crystal	symmetry	theory	result
Hf4ZnGa10Al	P4mm, tetragonal	r²SCAN	Hf 5d orbital occupancy per atom 3.4; Hf 5d-band center vs. EF (occupied states) -2.73 eV; Zn 3d orbital occupancy per atom 9.9; Zn 3d-band center vs. EF (occupied states) -7.66 eV; Ga 4s orbital occupancy per atom 1.0; Ga 4s-band center vs. EF (occupied states) -6.80 eV
KBiVCl6	P-31c, trigonal	r2SCAN+U+rVV10	K 3p orbital occupancy per atom 6.0; barycentre of the filled part of the K 3p band referenced to the valence band edge Ev -13.27 eV; Bi 6s orbital occupancy per atom 2.0; barycentre of the filled part of the Bi 6s band referenced to the valence band edge Ev -10.51 eV; Bi 6p orbital occupancy per atom 1.8; V 3d orbital occupancy per atom 3.6